Relaxed structures from a DFT study of NH2 adsorbed on AlN(10-10), with one F on each top Al and one H on each top N

They can include metastable forms and reference structures, such as a clean host or a free molecule. Learned potentials proposed many of the starting structures, and made any amorphous part.

A slab (Al48F12H14N49, net moment 1 μB), relaxed in r2SCAN+rVV10 with the first 60 atoms held:
123
Lattice="10.556 0 0 -4.6852 8.7729 0 0 0 29" pbc="T T F"
F 1.662 0.183 5
F 4.399 1.645 5
F 7.137 3.107 5
F -0.681 4.57 5
F 2.057 6.031 5
F 4.794 7.494 5
H 8.136 1.237 5.637
H 0.318 2.699 5.636
H 3.056 4.161 5.636
H 5.794 5.623 5.637
H -2.025 7.085 5.637
H 0.713 8.548 5.637
Al 1.38 0.71 6.552
N 8.307 0.917 6.597
Al 4.118 2.172 6.552
N 0.489 2.379 6.597
Al 6.856 3.635 6.552
N 3.227 3.841 6.597
Al -0.963 5.097 6.552
N 5.964 5.304 6.597
Al 1.775 6.559 6.552
N -1.854 6.766 6.597
Al 4.513 8.021 6.552
N 0.884 8.228 6.597
Al 6.636 0.751 7.45
Al -1.182 2.213 7.45
Al 1.556 3.675 7.45
Al 4.294 5.137 7.45
Al -3.524 6.599 7.45
Al -0.787 8.061 7.45
N 3.015 0.944 7.467
N 5.753 2.406 7.467
N -2.066 3.868 7.467
N 0.672 5.33 7.467
N 3.41 6.792 7.467
N -4.408 8.254 7.467
Al 0 0 9.25
N 6.924 0.213 9.236
Al 2.738 1.462 9.25
N -0.894 1.675 9.236
Al 5.476 2.924 9.25
N 1.843 3.137 9.236
Al -2.342 4.386 9.25
N 4.581 4.599 9.236
Al 0.395 5.848 9.25
N -3.237 6.062 9.236
Al 3.133 7.311 9.25
N -0.499 7.524 9.236
Al 5.278 0.001 10.14
Al 8.015 1.463 10.14
Al 0.197 2.925 10.14
Al 2.935 4.387 10.14
Al 5.673 5.849 10.14
Al -2.146 7.311 10.14
N 1.646 0.213 10.15
N 4.383 1.675 10.15
N 7.121 3.137 10.151
N -0.697 4.6 10.151
N 2.041 6.062 10.15
N 4.779 7.524 10.15
Al 1.37 0.733 11.939
N 8.292 0.944 11.931
Al 4.106 2.194 11.94
N 0.474 2.406 11.931
Al 6.844 3.656 11.94
N 3.212 3.869 11.93
Al -0.974 5.118 11.94
N 5.95 5.33 11.93
Al 1.763 6.581 11.94
N -1.868 6.792 11.93
Al 4.5 8.042 11.939
N 0.87 8.255 11.93
Al 6.647 0.731 12.831
N 3.015 0.946 12.844
Al -1.17 2.191 12.832
N 5.753 2.406 12.843
Al 1.567 3.655 12.83
N -2.065 3.866 12.841
Al 4.303 5.119 12.829
N 0.672 5.33 12.843
Al -3.515 6.581 12.827
N 3.407 6.793 12.844
Al -0.777 8.044 12.829
N -4.409 8.255 12.834
Al -0.007 0.014 14.621
N 6.923 0.214 14.617
Al 2.727 1.484 14.631
N -0.893 1.672 14.619
Al 5.465 2.945 14.626
N 1.843 3.139 14.617
Al -2.353 4.406 14.623
N 4.58 4.599 14.613
Al 0.384 5.87 14.626
N -3.235 6.058 14.61
Al 3.121 7.332 14.631
N -0.498 7.524 14.613
N 1.664 0.187 15.459
Al 8.025 1.444 15.528
N 4.399 1.652 15.482
Al 0.208 2.906 15.528
N 7.135 3.113 15.475
Al 2.946 4.369 15.527
N -0.685 4.575 15.475
Al 5.684 5.833 15.522
N 2.052 6.036 15.482
Al -2.139 7.293 15.522
N 4.79 7.493 15.459
Al 0.601 8.754 15.527
H 1.434 0.42 16.435
H 4.226 1.972 16.442
H 6.965 3.432 16.436
H -0.854 4.893 16.436
H 1.881 6.357 16.442
H 4.725 7.815 16.435
F 8.271 0.975 17.108
F 0.461 2.44 17.108
F 3.224 3.851 17.085
F 5.959 5.306 17.081
F -1.853 6.772 17.081
F 0.877 8.235 17.085
N 6.075 8.387 18.096
H -0.212 0.4 18.604
H -4.131 7.736 18.805

A slab (Al48F12H14N49, net moment 1 μB), relaxed in r2SCAN+rVV10 with the first 60 atoms held:
123
Lattice="10.556 0 0 -4.6852 8.7729 0 0 0 29" pbc="T T F"
F 1.662 0.183 5
F 4.399 1.645 5
F 7.137 3.107 5
F -0.681 4.57 5
F 2.057 6.031 5
F 4.794 7.494 5
H 8.136 1.237 5.637
H 0.318 2.699 5.636
H 3.056 4.161 5.636
H 5.794 5.623 5.637
H -2.025 7.085 5.637
H 0.713 8.548 5.637
Al 1.38 0.71 6.552
N 8.307 0.917 6.597
Al 4.118 2.172 6.552
N 0.489 2.379 6.597
Al 6.856 3.635 6.552
N 3.227 3.841 6.597
Al -0.963 5.097 6.552
N 5.964 5.304 6.597
Al 1.775 6.559 6.552
N -1.854 6.766 6.597
Al 4.513 8.021 6.552
N 0.884 8.228 6.597
Al 6.636 0.751 7.45
Al -1.182 2.213 7.45
Al 1.556 3.675 7.45
Al 4.294 5.137 7.45
Al -3.524 6.599 7.45
Al -0.787 8.061 7.45
N 3.015 0.944 7.467
N 5.753 2.406 7.467
N -2.066 3.868 7.467
N 0.672 5.33 7.467
N 3.41 6.792 7.467
N -4.408 8.254 7.467
Al 0 0 9.25
N 6.924 0.213 9.236
Al 2.738 1.462 9.25
N -0.894 1.675 9.236
Al 5.476 2.924 9.25
N 1.843 3.137 9.236
Al -2.342 4.386 9.25
N 4.581 4.599 9.236
Al 0.395 5.848 9.25
N -3.237 6.062 9.236
Al 3.133 7.311 9.25
N -0.499 7.524 9.236
Al 5.278 0.001 10.14
Al 8.015 1.463 10.14
Al 0.197 2.925 10.14
Al 2.935 4.387 10.14
Al 5.673 5.849 10.14
Al -2.146 7.311 10.14
N 1.646 0.213 10.15
N 4.383 1.675 10.15
N 7.121 3.137 10.151
N -0.697 4.6 10.151
N 2.041 6.062 10.15
N 4.779 7.524 10.15
Al 1.367 0.731 11.939
N 8.293 0.944 11.93
Al 4.107 2.195 11.939
N 0.474 2.406 11.931
Al 6.844 3.657 11.94
N 3.212 3.869 11.931
Al -0.974 5.118 11.94
N 5.95 5.331 11.93
Al 1.764 6.58 11.939
N -1.869 6.792 11.93
Al 4.501 8.043 11.94
N 0.87 8.255 11.929
Al 6.646 0.733 12.83
N 3.015 0.944 12.834
Al -1.171 2.193 12.831
N 5.753 2.408 12.844
Al 1.567 3.653 12.832
N -2.066 3.868 12.843
Al 4.304 5.117 12.831
N 0.673 5.328 12.841
Al -3.515 6.581 12.83
N 3.41 6.792 12.843
Al -0.777 8.043 12.827
N 6.145 8.255 12.844
Al -0.011 0.021 14.631
N 6.925 0.213 14.613
Al 2.731 1.476 14.621
N -0.895 1.676 14.617
Al 5.465 2.946 14.631
N 1.845 3.134 14.619
Al -2.353 4.408 14.626
N 4.58 4.601 14.617
Al 0.385 5.869 14.623
N 7.318 6.061 14.613
Al 3.122 7.332 14.626
N -0.497 7.52 14.61
N 1.657 0.183 15.459
Al 8.024 1.444 15.527
N 4.402 1.649 15.46
Al 0.207 2.906 15.529
N 7.136 3.114 15.482
Al 2.945 4.368 15.529
N -0.683 4.576 15.475
Al 5.684 5.831 15.527
N 2.053 6.037 15.475
Al -2.133 7.295 15.521
N 4.79 7.498 15.482
Al 0.599 8.755 15.522
H 1.594 0.503 16.436
H 4.171 1.881 16.435
H 6.965 3.434 16.442
H -0.853 4.894 16.436
H 1.883 6.356 16.436
H 4.619 7.819 16.442
F 8.3 0.924 17.085
F 0.452 2.438 17.108
F 3.198 3.903 17.108
F 5.962 5.313 17.085
F -1.86 6.768 17.08
F 0.884 8.234 17.08
N 2.94 1.086 18.096
H 2.521 1.874 18.598
H 3.295 0.443 18.809

A slab (Al48F12H14N49, net moment 1 μB), relaxed in r2SCAN+rVV10 with the first 60 atoms held:
123
Lattice="10.556 0 0 -4.6852 8.7729 0 0 0 29" pbc="T T F"
F 1.662 0.183 5
F 4.399 1.645 5
F 7.137 3.107 5
F -0.681 4.57 5
F 2.057 6.031 5
F 4.794 7.494 5
H 8.136 1.237 5.637
H 0.318 2.699 5.636
H 3.056 4.161 5.636
H 5.794 5.623 5.637
H -2.025 7.085 5.637
H 0.713 8.548 5.637
Al 1.38 0.71 6.552
N 8.307 0.917 6.597
Al 4.118 2.172 6.552
N 0.489 2.379 6.597
Al 6.856 3.635 6.552
N 3.227 3.841 6.597
Al -0.963 5.097 6.552
N 5.964 5.304 6.597
Al 1.775 6.559 6.552
N -1.854 6.766 6.597
Al 4.513 8.021 6.552
N 0.884 8.228 6.597
Al 6.636 0.751 7.45
Al -1.182 2.213 7.45
Al 1.556 3.675 7.45
Al 4.294 5.137 7.45
Al -3.524 6.599 7.45
Al -0.787 8.061 7.45
N 3.015 0.944 7.467
N 5.753 2.406 7.467
N -2.066 3.868 7.467
N 0.672 5.33 7.467
N 3.41 6.792 7.467
N -4.408 8.254 7.467
Al 0 0 9.25
N 6.924 0.213 9.236
Al 2.738 1.462 9.25
N -0.894 1.675 9.236
Al 5.476 2.924 9.25
N 1.843 3.137 9.236
Al -2.342 4.386 9.25
N 4.581 4.599 9.236
Al 0.395 5.848 9.25
N -3.237 6.062 9.236
Al 3.133 7.311 9.25
N -0.499 7.524 9.236
Al 5.278 0.001 10.14
Al 8.015 1.463 10.14
Al 0.197 2.925 10.14
Al 2.935 4.387 10.14
Al 5.673 5.849 10.14
Al -2.146 7.311 10.14
N 1.646 0.213 10.15
N 4.383 1.675 10.15
N 7.121 3.137 10.151
N -0.697 4.6 10.151
N 2.041 6.062 10.15
N 4.779 7.524 10.15
Al 1.369 0.731 11.939
N 8.292 0.944 11.93
Al 4.107 2.194 11.939
N 0.474 2.405 11.929
Al 6.844 3.656 11.94
N 3.213 3.868 11.929
Al -0.975 5.118 11.94
N 5.95 5.331 11.93
Al 1.765 6.581 11.939
N -1.869 6.793 11.931
Al 4.502 8.043 11.94
N 0.87 8.255 11.931
Al 6.647 0.731 12.831
N 3.016 0.942 12.841
Al -1.172 2.195 12.829
N 5.753 2.406 12.843
Al 1.566 3.656 12.827
N 8.488 3.869 12.844
Al 4.303 5.119 12.829
N 0.672 5.331 12.834
Al -3.514 6.58 12.831
N 3.411 6.795 12.844
Al -0.775 8.04 12.832
N -4.408 8.254 12.843
Al -0.011 0.021 14.626
N 6.923 0.215 14.617
Al 2.727 1.482 14.623
N -0.895 1.675 14.613
Al 5.464 2.945 14.626
N 1.845 3.134 14.61
Al -2.354 4.408 14.631
N 4.582 4.6 14.613
Al 0.388 5.862 14.621
N -3.238 6.063 14.617
Al 3.122 7.332 14.631
N -0.498 7.521 14.619
N 1.659 0.189 15.475
Al 8.027 1.445 15.527
N 4.396 1.651 15.475
Al 0.209 2.909 15.522
N 7.132 3.111 15.482
Al 2.942 4.369 15.521
N -0.685 4.569 15.459
Al 5.682 5.83 15.527
N 2.06 6.035 15.459
Al -2.135 7.292 15.528
N 4.794 7.5 15.482
Al 0.603 8.755 15.528
H 1.489 0.508 16.436
H 4.226 1.969 16.436
H 6.962 3.432 16.442
H -0.752 4.891 16.435
H 1.828 6.266 16.435
H 4.622 7.82 16.442
F 8.305 0.927 17.085
F 0.483 2.383 17.081
F 3.228 3.847 17.08
F 5.958 5.311 17.085
F -1.889 6.822 17.108
F 0.857 8.291 17.108
N 0.605 5.471 18.094
H 0.185 6.257 18.599
H 0.951 4.821 18.805
